Simulation summary

Calculations on interstitial H near the interface of amorphous Al2O3 on amorphous InGa3Zn2O8 (2.4 Å into the amorphous Al2O3 from interface 2, bonded to 1 O at charge +1, bonded to 2 Al at charge -1) with HSE06 (remark: one site in one model; a metastable level; this method missed its lab check; includes rebonding) yield a vertical level above valence band of amorphous InGa3Zn2O8 (charge -1 to 0) of 0.47 eV, a relaxation energy after the vertical transition (charge -1 to 0) of 1.85 eV and a mass-weighted displacement ΔQ between the charge states (0/-1) of 5.6 amu^½ Å.